First-principles data

optPBE-vdW predicts that the (110) surface of Ag4CuIn (P4/mmm) (6.3 Å film) (remark: doubtful) has an electronic DOS in a window of about ±0.2 eV centered on the Fermi energy of 0.502 states/eV per atom.
vdW-DF3-opt1 predicts that the (10-11) surface of W7Co6 (R-3m) (12.2 Å film) has an electronic DOS in a window of about ±0.2 eV centered on the Fermi energy of 1.048 states/eV per atom.
PBEsol predicts that the (11-20) facet of ZnAu4LaMg2 (R-3m) (t_film = 9.0 Å) has an electronic DOS in a window of about ±0.2 eV centered on the Fermi energy of 0.576 states/eV per atom.
BEEF-vdW gives the (111) facet of Pd3V (Pm-3m) (t_film = 6.6 Å) an electronic DOS in a window of about ±0.2 eV centered on the Fermi energy of 1.193 states/eV per atom, a spin polarization P close to the Fermi level of 57.56 % and a largest single-site spin moment (m_max) of 2.046 μB.